Ca2SnSiO6 [C2/m] by mBEEF → directional harmonic mean hole mass ⟨1/mh*⟩⁻¹ 2.240 m_e
AuS₂Sb [P-1] by MGGAC → directional harmonic mean hole mass ⟨1/mh*⟩⁻¹ 0.514 m_e
Ba₂O₉Si₃Sr [R-3m] by r2SCAN meta-GGA → directional harmonic mean hole mass ⟨1/mh*⟩⁻¹ 1.874 m_e, mixing enthalpy with respect to R-3m BaSiO₃ and R-3m SrSiO₃ 12.55 meV/atom
I₂Mg₂Se [R-3m], two-dimensional crystal, 1 layer by rev-vdW-DF2 → directional harmonic mean hole mass ⟨1/mh*⟩⁻¹ 0.458 m_e
ordered Sn₀.₅Ge₀.₅Si₂N₄ [Pm] by TPSS → directional harmonic mean hole mass ⟨1/mh*⟩⁻¹ 1.197 m_e
Li2BaSiSTe2Se [Cm] by r2SCAN meta-GGA → directional harmonic mean hole mass ⟨1/mh*⟩⁻¹ 0.763 m_e, G_VRH 15.75 GPa, E_VRH 40.31 GPa, highest Γ-point phonon frequency of the simulation cell 498.2 cm-1, mixing enthalpy with respect to Cm Li₂BaSiSSe₃ and Cm Li₂BaSiSTe₃ 6.751 meV/atom, polycrystalline Poisson's ratio ν (Hill average) 0.280
ordered K₀.₅Na₀.₅TlO [Cm] by r2SCAN meta-GGA → directional harmonic mean hole mass ⟨1/mh*⟩⁻¹ 1.514 m_e
ordered W₀.₅Mo₀.₅S₁.₅Se₀.₅ [P2/m], two-dimensional crystal, 1 layer by rVV10 (remark: doubtful) → directional harmonic mean hole mass ⟨1/mh*⟩⁻¹ 0.534 m_e
In2Ga2S5Se [C2] by r2SCAN meta-GGA → directional harmonic mean hole mass ⟨1/mh*⟩⁻¹ 0.716 m_e
AlNaPo₂ [I4/mcm] by DFT (PBEsol) (remark: doubtful) → directional harmonic mean hole mass ⟨1/mh*⟩⁻¹ 0.374 m_e
Cl₆KMgSb [P312] by r2SCAN+D3(BJ) (remark: doubtful) → directional harmonic mean hole mass ⟨1/mh*⟩⁻¹ 5.114 m_e
BaCuLaS₃ [P2₁/m] by r2SCAN meta-GGA (remark: doubtful) → directional harmonic mean hole mass ⟨1/mh*⟩⁻¹ 1.644 m_e
ordered YAgTe₀.₂₅Se₁.₇₅ [P3m1] by r2SCAN meta-GGA → directional harmonic mean hole mass ⟨1/mh*⟩⁻¹ 0.359 m_e
Al₂As₃Sc₃Se₃ [Pmm2] by r2SCAN meta-GGA (remark: doubtful) → directional harmonic mean hole mass ⟨1/mh*⟩⁻¹ 1.258 m_e
AgCdLiSe₄Si [I-4] by DFT (PBEsol) → directional harmonic mean hole mass ⟨1/mh*⟩⁻¹ 0.870 m_e, median photon energy of the optical transitions 4.773 eV
RuSe₄W₂ [P-1] by DFT (PBEsol) → directional harmonic mean hole mass ⟨1/mh*⟩⁻¹ 0.643 m_e, G_VRH 34.46 GPa, E_VRH 84.90 GPa, polycrystalline Poisson's ratio ν (Hill average) 0.232, longitudinal sound speed in the polycrystalline material 3.319 km s⁻¹
ordered In₀.₂₅Ga₀.₇₅P₀.₇₅As₀.₂₅ [Pm] by DFT (PBEsol) → directional harmonic mean hole mass ⟨1/mh*⟩⁻¹ 0.182 m_e, G_VRH 43.34 GPa, E_VRH 109.1 GPa, polycrystalline Poisson's ratio ν (Hill average) 0.259, empirically estimated Vickers hardness 6.544 GPa, longitudinal sound speed in the polycrystalline material 5.351 km s⁻¹
In₃S₄Se₂Y₃ [P1] by DFT-LDA → directional harmonic mean hole mass ⟨1/mh*⟩⁻¹ 0.297 m_e
Br₂FKSn [P2₁/m] by rVV10 → directional harmonic mean hole mass ⟨1/mh*⟩⁻¹ 0.973 m_e, G_VRH 8.43 GPa, E_VRH 21.99 GPa, polycrystalline Poisson's ratio ν (Hill average) 0.304
Hf₂NiPtSi₂ [R3m] by DFT-LDA → directional harmonic mean hole mass ⟨1/mh*⟩⁻¹ 0.716 m_e
CaH₄Rb₂ [I4/mmm] by r2SCAN+rVV10 → directional harmonic mean hole mass ⟨1/mh*⟩⁻¹ 1.687 m_e
LuO₄P₄Y₃Zn₄ [Pm] by r2SCAN meta-GGA → directional harmonic mean hole mass ⟨1/mh*⟩⁻¹ 0.363 m_e, mixing enthalpy with respect to R-3m LuZnPO and R-3m YZnPO 0.474 meV/atom
ordered Sc₀.₂In₀.₄Al₀.₂Ga₀.₂N [Cm] by r2SCAN+SOC (remark: doubtful) → directional harmonic mean hole mass ⟨1/mh*⟩⁻¹ 0.655 m_e
Br₆CdInRb [P312] by HSE06 hybrid DFT (remark: doubtful) → directional harmonic mean hole mass ⟨1/mh*⟩⁻¹ 2.228 m_e